r2SCAN gives MoFeSb in F-43m a perceptual lightness L* of 78, a colour parameter a* of 5, a b* (CIELAB color) of 2 and a CIE 1976 a,b chroma of 6.
r2SCAN gives Ga1 Rh3 Ti2 in P-3m1 an absorptive part of the interband relative permittivity at 3 eV of 21 and an absorptive part of the interband relative permittivity at 5 eV of 12.
r2SCAN gives Ca4CdO5 in C2/m a volume of 13.6 Å³ per atom.
r2SCAN predicts that Cu3 In1 Sn4 Sr2 in P-4m2 has an In quadrupolar coupling magnitude of 112 MHz and a highest-frequency In NQR line of 18.7 MHz.
r2SCAN gives La3 P4 Pd4 in Immm an average net Bader charge per La atom of 1.62 e, an average net Bader charge per Pd atom of -0.46 e and an average net Bader charge per P atom of -0.75 e.
r2SCAN predicts that Ag4 Au1 Zn10 in C2/m has an absorptive part of the interband relative permittivity at 3 eV of 10 and an absorptive part of the interband relative permittivity at 5 eV of 3.1.
r2SCAN predicts that Ag1 In2 Mg5 in Imm2 has a ρλ along the worst axis of 17.0 ×10⁻¹⁶ Ω m².
r²SCAN+U predicts that F6 Ni1 Tc1 Tl1 in Imma has an E_above_hull of 110 meV per atom, a mass density of 5.67 g/cm³ and a ΔHf (incl. SOC) of -2.157 eV per atom.
r²SCAN+rVV10 predicts that Np1 Rb2 Sc1 Te4 in P2/m has an enthalpy of formation of -1.44 eV per atom.
r2SCAN predicts that As1 N1 Th1 Zn1 in R-3m has a principal EFG component Vzz at the Th site of 11.4 ×10²¹ V/m², a ηQ(Th) of 0.00, a Th quadrupolar coupling magnitude of 861 MHz, a highest-frequency Th NQR line of 258 MHz, a principal EFG component Vzz at the Zn site of 2.67 ×10²¹ V/m² and a ηQ(Zn) of 0.00.
r2SCAN gives In1 Sc1 Zr2 in I4/mmm a ρλ along the worst axis of 44.9 ×10⁻¹⁶ Ω m².
HSE06 gives Al2 N4 Sr3 in C2/c a calculated band-gap energy of 3.18 eV.